When the band of the Si-O stretch of O bonded to Hf and Si (mixed with the antisymmetric Hf-O stretch of O bonded to Hf and Si; the 2nd highest in wavenumber of 3 such; one mode per cell) at the reacting site after the step O-H* + (O)2HfCl2* → (O)3HfCl* + HCl (earlier: HfCl4 binds at O-H and loses Cl as HCl, then the grafted group loses Cl as HCl to another O-H) on amorphous SiO$_{2}$ with a surface OH density of 4.1 nm⁻² (simulation cell of 1.5 nm²) is calculated with r2SCAN+rVV10 (remark: one small patch, and a learned potential made the glass; the product may have lower forms), the share of the named motion in the band is 74 %. We ran r2SCAN+rVV10 on a surface F atom (bonded to Al; level with the adsorbate-free surface's top heavy atom; one of 2 alike) beside reacted SiH2Cl2 (split into ClH2Si (on Al and F) and Cl (on Al)) on (0001)-oriented AlN with three-quarters of a monolayer of fluorine atoms, referenced to the topmost aluminum layer (adsorbed at a surface density of 1.00 × 10¹⁴ per cm²) (remark: the slab has an unscreened polarization field; other products may be lower) and found that its bond length F-Al is 1.65 Å. When Lu-doped, O-deficient tetragonal ZrO$_{2}$ (P42/nmc) with Lu on 6.25% of cation sites and compensating vacancies on 1.56% of O sites (epitaxially strained to the (001) plane of the polar phase at 0% biaxial strain, in its own lowest-energy orientation, single Zr$_{30}$Lu$_{2}$O$_{63}$ SQS) is calculated with HSE06 on r2SCAN+rVV10 geometries (remark: the same calculation in r2SCAN+rVV10 missed its lab check), the energy relative to the polar Pca21 film is 18.3 meV per formula unit. When vacancy-mediated zinc diffusion in Ta$_{2}$N [P-31m, trigonal] (Ta-site species + V_Ta pair, chemical-potential range cut off by elemental precipitation or spontaneous vacancies, stability against other compounds not imposed) is calculated with PBEsol on r2SCAN geometries (remark: the same calculation in r2SCAN missed its lab check; diffusion in real samples may be far faster), the activation energy of diffusion with equilibrium vacancies (Ta-rich) is 6.18 eV and the activation energy of diffusion with equilibrium vacancies (N-rich) is 4.60 eV. When the reactant complex of the gas-phase abstraction Sc(N(CH3)2)3 + H → Sc(CH3NCH2)(N(CH3)2)2 + H2 (doublet) is calculated with ωB97X-D3(BJ), the C-H distance (bond that the reaction breaks) is 1.11 Å, the C-H Mayer bond order (bond that the reaction breaks) is 0.94, the H-H distance (bond that the reaction forms) is 2.69 Å and the H-H Mayer bond order (bond that the reaction forms) is 0.00. We ran PW6B95-D3(BJ)//ωB97X-D3(BJ) on the WBr5···CH3OH precursor complex on the gas-phase protolysis pathway to W(CH3O)Br4 + HBr (doublet state) (remark: not checked against measurements; strong spin-orbit coupling is left out) and found that its enthalpy at 298 K relative to the separated reactants is -71.0 kJ/mol. When Zn–(Me-amd) bond cleavage in Zn(Me-amd)(C$_{2}$H$_{5}$)* on Ni(111), giving Zn(C$_{2}$H$_{5}$)* + Me-amd* (Me-amd: N,N'-dimethylacetamidinate) is calculated with harmonic transition-state theory on optB88-vdW//rev-vdW-DF2 (remark: the same calculation in rev-vdW-DF2 missed its lab check on barriers; no saddle was found on the path), the log10 of the backward rate constant in s⁻¹ (300 °C, per site at unit coverages) is 9.1 and the log10 of the reaction probability per collision from the gas (300 °C) is 0.0. When germanium-site silicon paired with germanium-site gallium in argutite (GeO$_{2}$) (charge +1, spin 1, about Cs symmetry, nucleus: O with 3 Ge at 1.89 to 1.90 Å, 2.64 Å from the atom with the most spin, mean of 2 alike) is calculated with r2SCAN on HSE06 geometries, the quadrupole coupling eQVzz/h of ¹⁷O is 7.11 MHz and the net spin on the atom (in its Voronoi cell) is 0.044 electrons. When surface Al(C$_{2}$H$_{5}$)$_{3}$ splitting into Al(C$_{2}$H$_{5}$)$_{2}$ and C$_{2}$H$_{5}$, all adsorbed, on Al/Ir-terminated IrAl(110) precovered with 2.9 PF$_{3}$ per nm² (A = 1.02 nm²) is calculated with RPBE//rev-vdW-DF2 (remark: a bond is so stretched that an adsorbate may be little more than its pieces; an adsorbed state may be short-lived; it may split as it lands; the barrier may be far too high, as the path may not begin at the reactant's lowest pose; the saddle has no imaginary mode on a rigid slab; the reactant is unbound in this method, so this means little), the activation barrier from the adsorbed reactant is 0.46 eV. When the reaction Hf(Me2amd)* + 3 F* → Hf vacancy + HfF3(Me2amd)(g) (Me2amd = N,N'-dimethylacetamidinate) at a top Hf atom (originally bonded to 6 F) on HfF4(-111) (1.78 nm² cell) is calculated with ωB97M-V//r2SCAN+rVV10 (remark: not checked against measurements), the desorption energy of the etch product is 3.73 eV. When a Zn atom (bonded to 4 O at 1.87 to 2.06 Å) in amorphous In-Ga-Zn oxide (In:Ga:Zn = 1:3:6) (defect-free, quenched sample 7) is calculated with r2SCAN (remark: such values missed their lab check; a learned potential made the glass), the quadrupole coupling C_Q of ⁶⁷Zn is 27.8 MHz and the field-gradient asymmetry η is 0.37. When isolated Ca atom on defective free-standing ML 1T-PtSe$_{2}$ (one V_Se, upper Se sublayer) is calculated with RPBE on r2SCAN+rVV10 geometries (remark: not checked against measurements), the barrier to pass through the sheet from where it lands (from above) is 1.73 eV and the barrier to pass through the sheet from where it lands (from below) is 1.47 eV.